When In6Te2SeS12 (space group I4/m, no. 87) is calculated with PET-OMat-S (machine-learned potential), the In2TeS4–In2SeS4 mixing energy (I4/m endmembers as reference) is 2.918 meV/atom.